ordered GaAs0.875P0.125(100) surface (F-43m, no. 216), outermost layer a half layer of Ga, subsurface 4 As, from the bulk band edges
functional: HSE06
ionization potential: 4.95 eV

GeSi15 (P-1), (21-1) surface, ending in GeSi15 over GeSi15, from the bulk band edges
functional: r2SCAN
ionization potential: 5.11 eV